Computed values

Co4Pd6Pt4Be in I4/mmm / r2SCAN meta-GGA / energy of formation -0.14 eV/atom
cubic elpasolite Cs2NaEuF6 / r²SCAN+rVV10 / density 5.02 g/cm³ / energy above competing phases -30 meV/atom / cohesive energy 4.48 eV/atom
Fe4S3 in Pna2_1, No. 33 / r²SCAN+rVV10 / net moment 0.00 μB/atom
MoSbO4 in I41md / r²SCAN+U / largest altermagnetic splitting 0.47 eV / mean altermagnetic splitting 0.077 eV / lead of the best altermagnetic order over the best other 4.5 meV per magnetic atom